Within ωB97M-V/C-PCM//B3LYP-D4, the aqueous cleavage of the Si-O bond of Si(OH)3-OHf(OH)3 (a cluster model of a silicate of Hf) by water (helped by H3PO4) (3 further explicit waters, etchant at 1 mol/L, associative path) (remark: this method missed its lab check; includes the metal's uptake of water; the metal may hold too few waters; forms with a further bridge, which can be much lower, were left out) is found to have a free energy of the adduct intermediate relative to the isolated reactants at 25 °C of -4.5 kJ mol⁻¹ and a Gibbs energy ΔG of the post-reactive complex relative to the reactants at infinite separation (25 °C) of -109.8 kJ mol⁻¹.

the aqueous cleavage of the Al-Sb bond of Al(OH)2(H2O)-SbH2 (a cluster model of AlSb) by water (3 further explicit waters, in pure water, hydrolysis) was studied in ωB97M-V/SMD//B3LYP-D4 (remark: this method missed its lab check; includes the metal's uptake of water; the metal may hold too few waters), where its Gibbs energy of the intermediate relative to the separated reactants, with the bond broken and no new group other than water on the metal, 25 °C equals -6.9 kJ mol⁻¹ and its TS2 free energy referenced to the free reactants (H-transfer step, T = 25 °C) equals 1.6 kJ mol⁻¹.